Simulation summary

compound	symmetry	method	formation energy per atom [eV/atom]
(Se<sub>6</sub>)(Te<sub>3</sub>Se<sub>3</sub>)	R3	r2SCAN+rVV10	0.02
AcBeSi	P6<sub>3</sub>/mmc	r2SCAN meta-GGA	-0.50
Ca<sub>2</sub>YCu<sub>2</sub>Si<sub>2</sub>Se	R-3m	r2SCAN meta-GGA	-1.02
Th<sub>4</sub>Ru<sub>7</sub>As<sub>6</sub>	Im-3m	DFT (PBEsol)	-0.83
PbZrSi<sub>2</sub>Se<sub>6</sub>	P312	r2SCAN+rVV10	-0.81
Mn<sub>2</sub>TiGe	Fm-3m	r2SCAN meta-GGA	-0.28
PdAu<sub>4</sub>Be<sub>5</sub>	P4/mmm	r2SCAN meta-GGA	-0.19
Ga<sub>4</sub>Bi<sub>3</sub>Sb	I-42m	r2SCAN+rVV10	-0.04